AlAgAu2 (Immm, No. 71)
functional: PBEsol
softest optical mode frequency at q = 0 (negative if unstable): 74.24 cm-1

Rb4Na2PAs (P-6m2), on the lattice of K4Na2PAs
functional: r2SCAN
softest optical mode frequency at q = 0 (negative if unstable): 52.10 cm-1

In3Ca (Pm-3m, No. 221)
functional: LDA
softest optical mode frequency at q = 0 (negative if unstable): 75.87 cm-1

Au4LaSb (F-43m, No. 216)
functional: PBEsol
softest optical mode frequency at q = 0 (negative if unstable): 38.18 cm-1

barium zincate (Cmcm, No. 63), (010) biaxial strain, ε_∥ = +2%, ε_⊥ = 0
functional: r2SCAN
softest optical mode frequency at q = 0 (negative if unstable): 73.50 cm-1
average high-frequency dielectric constant: 4.120
long-wavelength refractive index n_∞ averaged over polarisation directions: 2.030

SbO2F (Cc)
functional: HSE06+D3(BJ)
softest optical mode frequency at q = 0 (negative if unstable): 175.1 cm-1

Al2GaInN4 (R-3m, No. 166), at 20 GPa
functional: r2SCAN
softest optical mode frequency at q = 0 (negative if unstable): 119.0 cm-1
orientation-averaged phonon thermal conductivity at 300 K: 24.11 W m-1 K-1
κ_L perpendicular to c at 300 K: 27.03 W m-1 K-1
κ_L along the c axis at 300 K: 18.27 W m-1 K-1
directionally averaged lattice thermal conductivity at 300 K without isotope scattering: 24.32 W m-1 K-1

Pd2HfMg (Fm-3m, No. 225)
functional: PET-OMat-S (machine-learned potential)
softest optical mode frequency at q = 0 (negative if unstable): 87.55 cm-1

CoV3Hf2 (R-3m, No. 166), -1% [11-20] uniaxial strain
functional: HSE06
softest optical mode frequency at q = 0 (negative if unstable): 37.10 cm-1

SO3 (P21/c), +2% biaxial strain in the (010) plane
functional: PET-OMAD-S+D3(BJ) (machine-learned potential)
softest optical mode frequency at q = 0 (negative if unstable): 35.42 cm-1

ScTiCuGa (P4mm)
functional: HSE06
softest optical mode frequency at q = 0 (negative if unstable): 130.3 cm-1

TaLi3Se2Te2 (Cmm2, No. 35), -0.75% [010] uniaxial strain
functional: r2SCAN
softest optical mode frequency at q = 0 (negative if unstable): 41.01 cm-1
average high-frequency dielectric constant: 3.650
long-wavelength refractive index n_∞ averaged over polarisation directions: 1.910

ZrSi2CGe2 (Imm2, No. 44), (100)-plane biaxial strain: -3%
functional: PBEsol
softest optical mode frequency at q = 0 (negative if unstable): 11.62 cm-1

GaIn3Se2S2 (R3m, No. 160)
functional: PET-OMat-S+D3(BJ) (machine-learned potential)
softest optical mode frequency at q = 0 (negative if unstable): 19.34 cm-1

BaScMg2In2 (P-3m1)
functional: PET-OMat-S (machine-learned potential)
softest optical mode frequency at q = 0 (negative if unstable): 59.53 cm-1

GaZnSr (P63/mmc, No. 194)
functional: HSEsol
remark: doubtful: it relaxed to a cell whose proportions differ from the given one's by over 8%
softest optical mode frequency at q = 0 (negative if unstable): 40.55 cm-1